Simulation summary

NF3 on TiN(111) with the next N layer replaced by a full layer of O, coverage 1.08 per nm², intact by r²SCAN+rVV10 (remark: an idealized termination; at best metastable, as a reacted form is lower in r2SCAN+rVV10) => shortest nonbonded N···Ti distance between adsorbate N and surface Ti 3.38 angstrom, largest Δd(F-N) on adsorption -0.002 angstrom